Calculated properties

boron nitride (BN) in F-43m, copper-for-boron substitution, charge +1, spin 3/2, about Td symmetry, nucleus: N with 3 B at 1.54 Å and 1 Cu at 1.80 Å, 1.8 Å from the atom with the most spin, mean of 4 alike; HSE06; ¹⁴N principal hyperfine coupling constant (smallest in magnitude): -0.45 MHz; ¹⁴N A-tensor eigenvalue of intermediate magnitude: -0.45 MHz; largest-magnitude principal component of the nitrogen-14 hyperfine interaction: 19.8 MHz; core polarisation term of the ¹⁴N isotropic HFCC: -7.49 MHz
amorphous mixed oxide of indium, gallium and zinc in the atomic proportions 2:1:2, Zn atom (bonded to 4 O at 1.91 to 2.00 Å) (the lower in coupling of 2 such), pristine structure from quench run 5; r²SCAN (remark: such values missed their lab check; a learned potential made the glass); ⁶⁷Zn C_Q: -18.3 MHz; EFG tensor asymmetry: 0.33
wurtzite-phase Al0.67Sc0.33N(0001) layer between two palladium (110) contacts held at the same potential, 8 cation layers, cation-ordered alloy with the minority species in zigzag chains, face-centered cubic Pd strained into lattice match with the film, sharp-interface monodomain model, layers indexed from the interface at the tail of P; r²SCAN+rVV10 (remark: not checked against measurements; the electrode is strained by up to 5.6%; an electrode reconstructed); PDOS of cation plane 1 at the Fermi level: 0.027 per eV per cation; PDOS of cation plane 2 at the Fermi level: 0.0064 per eV per cation; PDOS of cation plane 3 at the Fermi level: 0.00071 per eV per cation; PDOS of cation plane 4 at the Fermi level: 0.00021 per eV per cation; PDOS of cation plane 5 at the Fermi level: 0.00031 per eV per cation; PDOS of cation plane 6 at the Fermi level: 0.0016 per eV per cation
*SiFI3 → *SiFI2 + *I on the Co/Si-terminated CoSi2(110) facet; harmonic transition-state theory on optB88-vdW//rev-vdW-DF2 (remark: the same calculation in rev-vdW-DF2 missed its lab check on barriers); log10 of the forward rate constant in s⁻¹ at 200 °C: 11.8; log10 of the forward rate constant in s⁻¹ at 300 °C: 12.0; log10 of the forward rate constant in s⁻¹ at 400 °C: 12.2; log10 of the reverse rate constant in s⁻¹ at 300 °C, per site at unit coverages: -0.4; log10 of the reaction probability per incident gas molecule at 300 °C: 0.0
(101)-oriented alpha-cristobalite SiO2 with a silanol number of 4.9 OH/nm2 (all single silanols), reaction O-Ti(OEt)3* + H → O-Ti(OEt)2* + EtOH (ligand's removal by a hydrogen atom; following O-H* + Ti(OEt)4 → O-Ti(OEt)3* + EtOH; the grafted Ti is bonded to one O of the surface), A_cell = 1.63 nm²; rev-vdW-DF2//r²SCAN+rVV10 (remark: not checked against measurements); energy barrier relative to the adsorbed reactants: 0.10 eV; ETS relative to the separated reactants: 0.00 eV; Ea,rev (from adsorbed products): 0.83 eV; overall energy barrier including desorption (largest rise from any state to a subsequent one): 0.67 eV
3C-SiC in F-43m, Fe on Si's site, 3C polytype, charge 0, spin 2, about C3v symmetry, nucleus: C with 4 Si at 1.88 to 1.89 Å, 4.75 Å from the atom with the most spin, mean of 3 alike; r²SCAN on HSE06 geometries (remark: may be spin-contaminated; in a test radical the isotropic part was over 25% off the all-electron value); carbon-13 contact hyperfine coupling: 1.40 MHz; axial component b of the carbon-13 hyperfine tensor (A∥ = a + 2b): 0.25 MHz
Ga-Zn-O in the amorphous phase (Ga:Zn at. ratio 2:1), Ga atom (neighbours O at 1.82, 1.85, 1.89 and 1.92 Å; nearest metal Zn at 2.63 Å; 2.88 Å from the defect) at interstitial H (charge +1; as a hydroxyl; nearest metals Ga at 2.4 Å, Ga at 2.4 Å, Ga at 2.6 Å, Ga at 2.9 Å and Ga at 2.9 Å); HSE06 ΔSCF on r²SCAN geometries (remark: not checked against measurements; a learned potential made the glass; includes a lasting rearrangement of the glass; without the cell's charged background, about 0.2 eV higher per unit of positive charge); Ga 2p binding energy relative to the average for gallium in the defect-free film: 0.22 eV
amorphous In-Ga-Zn oxide (In:Ga:Zn = 2:1:3), In atom (bonded to 6 O; 3.75 Å from the defect) at an O vacancy holding one H (charge -1; as H on metal; the missing O was bonded to 2 In and 2 Zn; nearest metals In at 2.2 Å, In at 2.3 Å, Zn at 2.4 Å, Ga at 2.9 Å and Zn at 3.0 Å); r²SCAN (remark: not checked against measurements; a learned potential made the glass; it may ionize in a larger cell; metals trap two of the electrons, and in HSE06 such forms are almost never as stable as charge +1; without the cell's charged background, about 0.2 eV higher per unit of positive charge; with the core hole its sign may differ); ΔEB(In 1s, initial state) with respect to the pristine-film In average: 0.34 eV; initial-state indium 1s core-electron binding energy minus that of the same atom without the defect: 0.03 eV